First-principles data

* *SiCl₃I → *SiCl₂I + *Cl on t-WSi₂(112) (tetragonal phase, Si-terminated): optB88-vdW//rev-vdW-DF2 (remark: the same calculation in rev-vdW-DF2 missed its lab check) Ea from the adsorbed reactant 0.52 eV, apparent activation barrier, referenced to the gas-phase reactant -0.11 eV